First-principles data

| formula | symmetry | theory | DFT E$_g$(chalcopyrite) − E$_g$(original phase) [eV] | ΔV/V$_0$ (original phase → chalcopyrite) [%] |
|---|---|---|---|---|
| Ir1 Na1 S2 | R$\bar{3}$m | the relaxation of a second structure type (r2SCAN) | -1.35 | 17.4 |
| In1 Na1 Se2 | R$\bar{3}$m | the relaxation of a second structure type (r2SCAN) | 0.47 | 26.2 |